Rb2NaCrF6 (Fm-3m), Cs substituting for Rb, 1 in 6 by r²SCAN+rVV10 -> total spin moment ms of the cell 9 μB, largest single-site spin moment (m_max) 2.549 μB
Al2Ga2NP3 (#160), point defect Al_P⁰ (next to 3 Al and 1 Ga), 32-atom cell by r²SCAN (remark: doubtful: the moment doesn't fit the electron count, so bands are partly filled on this k-mesh) -> total spin moment ms of the cell 0.656 μB, largest single-site spin moment (m_max) 0.102 μB
AcO3Sc (#74), point defect Zr_Ac, 1 in 8 by OFR2 -> total spin moment ms of the cell 1 μB
ordered K0.4Li0.6Br (#12), point defect Vac_Br⁰ (site 2 of 3), 30-atom cell by r²SCAN -> total spin moment ms of the cell 1 μB, largest single-site spin moment (m_max) 0.011 μB
LiBa4Ru3O12 (Im-3m), neutral O vacancy (next to 1 Li and 1 Ru), 40-atom cell by HSEsol (remark: not the ground state; doubtful: the cells may be in different spin or electronic states, so their differences needn't come from the stated change) -> total spin moment ms of the cell 7.966 μB, largest single-site spin moment (m_max) 1.833 μB
As3In7Sb4 (#8), point defect Vac_In⁰ (site 4 of 7), 42-atom cell by r²SCAN (remark: doubtful: the moment doesn't fit the electron count, so bands are partly filled on this k-mesh) -> total spin moment ms of the cell 0.690 μB, largest single-site spin moment (m_max) 0.098 μB
Al4Ga2N3P3 (#156), point defect Vac_Ga⁰ (3-fold site), 48-atom cell by PBEsol+D3(BJ) (remark: doubtful: the moment doesn't fit the electron count, so bands are partly filled on this k-mesh) -> total spin moment ms of the cell 1.83 μB, largest single-site spin moment (m_max) 0.400 μB
Ba2CaMoO6 (C2/m), neutral O vacancy (5-fold site), 30-atom cell by GGA-PBEsol (remark: doubtful: the moment doesn't fit the electron count, so bands are partly filled on this k-mesh) -> total spin moment ms of the cell 1.673 μB, largest single-site spin moment (m_max) 0.361 μB
MgNb2O8Zr (#5), point defect Mg_Nb⁰ (site 2 of 2), 24-atom cell by optB86b-vdW -> total spin moment ms of the cell 3 μB, largest single-site spin moment (m_max) 0.577 μB
AlMgNO (#29), point defect Cu_Mg, 1 in 8 by r²SCAN -> total spin moment ms of the cell 1 μB, largest single-site spin moment (m_max) 0.568 μB
AgAuC4N4 (#13), point defect Se_N (site 2 of 2), 1 in 16 by r²SCAN -> total spin moment ms of the cell 1 μB, largest single-site spin moment (m_max) 0.195 μB
InRu2Ta (#123), point defect Ge_In, 1 in 8 by r²SCAN (remark: doubtful: the moment doesn't fit the electron count, so bands are partly filled on this k-mesh) -> total spin moment ms of the cell 1.381 μB, largest single-site spin moment (m_max) 0.110 μB
Cs3RbHg2Sn2 (Pm), neutral Sn vacancy (site 1 of 2), 32-atom cell by GGA-PBEsol (remark: doubtful) -> total spin moment ms of the cell 0.206 μB, largest single-site spin moment (m_max) 0.006 μB
CuRhSe4 (#10), point defect Fe_Cu, 1 in 4 by HISS -> total spin moment ms of the cell 3 μB, largest single-site spin moment (m_max) 3.273 μB
BrHIK (#6), point defect K_i⁰, 48-atom cell by DSH (remark: doubtful) -> total spin moment ms of the cell 1 μB
KInTe2 (I4/mcm), neutral Te-on-In antisite, 32-atom cell by r²SCAN+rVV10 -> total spin moment ms of the cell 1 μB, largest single-site spin moment (m_max) 0.318 μB
wurtzite BeO (P63mc), Si substituting for O, 1 in 24 by PBEsol+D3(BJ) -> total spin moment ms of the cell 2 μB, largest single-site spin moment (m_max) 0.324 μB
GeNiO4Zn (#63), point defect F_O (2-fold site), 1 in 16 by TM (remark: not the ground state; doubtful: the moment doesn't fit the electron count, so bands are partly filled on this k-mesh) -> total spin moment ms of the cell 7.291 μB, largest single-site spin moment (m_max) 1.610 μB
BiO8V2Y (#119), point defect H_O (site 2 of 2), 12.5% H by vdW-DF2 -> total spin moment ms of the cell 1 μB, largest single-site spin moment (m_max) 0.814 μB
CaF5Mn (#15), point defect Mg_Mn, 1 in 4 by GGA-PBEsol (remark: not the ground state) -> total spin moment ms of the cell 11 μB, largest single-site spin moment (m_max) 3.076 μB
hexagonal perovskite Ba3LaO9Ru2, point defect N_O (6-fold site), 1 in 18 by r²SCAN+rVV10 -> total spin moment ms of the cell 7 μB, largest single-site spin moment (m_max) 1.528 μB
rutile tin dioxide, point defect Ag_Sn, 1 in 8 by TM (remark: doubtful: the moment doesn't fit the electron count, so bands are partly filled on this k-mesh) -> total spin moment ms of the cell 0.500 μB, largest single-site spin moment (m_max) 0.161 μB
AlCsF4H4O2 (#15), point defect Al_i⁰, 24-atom cell by LDA -> total spin moment ms of the cell 1 μB
LiNa2S4Ta (#111), point defect Mo_Ta, 1 in 4 by SOGGA -> total spin moment ms of the cell 1 μB, largest single-site spin moment (m_max) 0.667 μB